Formula; Symmetry; System; Functional; Remark; Result
YSn3; Fm-3m; at 2 GPa; PET-OMat-S (machine-learned potential); -; lowest optical phonon at the zone centre (negative if imaginary) 72.99 cm⁻¹
Ge2SiZr; P-4m2; -; SevenNet-l3i5 (machine-learned potential); doubtful: it relaxed to a cell whose proportions differ from the given one's by over 8%; lowest optical phonon at the zone centre (negative if imaginary) 31.08 cm⁻¹
ordered SrHf0.5Zr0.5O3; I4/m; -; SevenNet-0 (machine-learned potential); -; lowest optical phonon at the zone centre (negative if imaginary) -82.90 cm⁻¹
GeO6Pb2Zr; Amm2; -3.6% equibiaxial strain in (100); DFT-PBEsol; -; "lowest optical phonon at the zone centre (negative if imaginary) -44.49 cm⁻¹; mean electronic relative permittivity 6.170; long-wavelength refractive index (mean over directions) 2.484"
C2GeSn2; R3m; -; rev-vdW-DF2; -; lowest optical phonon at the zone centre (negative if imaginary) 28.80 cm⁻¹
ZnPbSeTe; P3m1; -; MACE-MPA-0 (machine-learned potential); -; lowest optical phonon at the zone centre (negative if imaginary) 19.89 cm⁻¹
ordered Hf0.5Zr0.5O2; P-4m2; -1% equibiaxial strain in (001); DFT-PBE; -; lowest optical phonon at the zone centre (negative if imaginary) 79.90 cm⁻¹
ordered Sc0.5In0.5N; P3m1; -; PET-OMat-S (machine-learned potential); -; lowest optical phonon at the zone centre (negative if imaginary) 121.3 cm⁻¹
Al4As3Sb; P3m1; -; GFN1-xTB (tight binding); -; lowest optical phonon at the zone centre (negative if imaginary) -31.89 cm⁻¹
Sr2ScSbO6; I4/m; -; MACE-MPA-0 (machine-learned potential); -; lowest optical phonon at the zone centre (negative if imaginary) -59.87 cm⁻¹
ordered InP0.4As0.6; Imm2; +2% biaxial strain parallel to (010), zero out-of-plane strain; PET-MAD-S 1.6 (machine-learned potential); -; lowest optical phonon at the zone centre (negative if imaginary) 47.24 cm⁻¹
Ga2S2Te; I4_1md; +1.2% equibiaxial strain in (001); DFT-PBEsol; -; "lowest optical phonon at the zone centre (negative if imaginary) 45.04 cm⁻¹; mean electronic relative permittivity 6.729; long-wavelength refractive index (mean over directions) 2.594; birefringence (extraordinary less ordinary index) -0.103"